{"formula": "B3AlN4", "sg": "Cm", "xc": "HSE06", "calculated smallest direct gap [eV]": 2.874}
{"formula": "Sn2CaSe3", "sg": "P-3m1", "xc": "PBEsol", "shear modulus (Hill average) [GPa]": 30.40, "Young's modulus (Hill average) [GPa]": 76.83, "elastic constant C11 [GPa]": 90.99, "elastic constant C12 [GPa]": 28.14, "elastic constant C13 [GPa]": 41.91}
{"formula": "B2NP", "sg": "P-4m2", "case": "(110)-plane biaxial strain: -1.5%", "xc": "PBEsol+D3(BJ)", "calculated smallest direct gap [eV]": 1.041}
{"formula": "TiCd2Se2S2", "sg": "Fmm2", "xc": "HISS+SOC", "calculated smallest direct gap [eV]": 3.000}
{"formula": "ordered Sr2Al0.5Ga1.5O5", "sg": "Fmm2", "case": "constrained to the Ca4AlGa3O10 lattice", "xc": "r²SCAN", "lowest optical phonon at the zone centre (negative if imaginary) [cm⁻¹]": 129.3, "mean electronic relative permittivity": 3.545, "long-wavelength refractive index (mean over directions)": 1.883}
{"formula": "C54 TiSi2", "sg": "Fddd", "xc": "r²SCAN", "electron-phonon coupling constant λ": 0.298, "electrons' mean free path at 300 K [nm]": 12.10}
{"formula": "delta′-Ti2N", "sg": "I41/amd", "case": "(001)-plane biaxial strain: -1%", "xc": "PBEsol", "lowest optical phonon at the zone centre (negative if imaginary) [cm⁻¹]": 221.3}
{"formula": "La6AsP3Se2", "sg": "C2", "case": "(100)-plane biaxial strain: +0.8%", "xc": "r²SCAN", "volume [Å³ per atom]": 29}
{"formula": "ZnSr2Si", "sg": "Amm2", "xc": "MS2", "energy of formation [eV per atom]": -0.3}
{"formula": "AuBiOSe", "sg": "Cmme", "xc": "HSE06", "remark": "without LO-TO splitting", "top optical phonon [cm⁻¹]": 410}
{"formula": "PdTa2", "sg": "I4/mcm", "xc": "PBEsol", "remark": "without LO-TO splitting", "top optical phonon [cm⁻¹]": 338}
{"formula": "Ti6GaO", "sg": "R-3", "xc": "MACE-MPA-0 (machine-learned potential)", "shear modulus (Hill average) [GPa]": 25.24, "Young's modulus (Hill average) [GPa]": 71.13, "elastic constant C11 [GPa]": 201.8, "elastic constant C12 [GPa]": 103.9, "elastic constant C13 [GPa]": 83.14, "elastic constant C33 [GPa]": 230.0}
{"formula": "ordered In0.75Ga0.25P0.75As0.25", "sg": "Amm2", "case": "(001)-plane biaxial strain: +1%", "xc": "SevenNet-0 (machine-learned potential)", "energy relative to the unstrained cell [meV/atom]": 1.361, "mean in-plane stress, positive in tension [GPa]": 0.837}
{"formula": "D019 InNi3", "xc": "HSE06", "density of states within about 0.2 eV of the Fermi level [states/eV per atom]": 0.380, "spin polarisation near the Fermi level [%]": -34.86, "largest spin moment on one atom [μB]": 0.669}
{"formula": "NbScSr2O6", "sg": "R-3", "xc": "r²SCAN", "remark": "without LO-TO splitting", "top optical phonon [cm⁻¹]": 822}
{"formula": "Th4N4Br3Cl", "sg": "I4mm", "xc": "r²SCAN", "volume [Å³ per atom]": 21}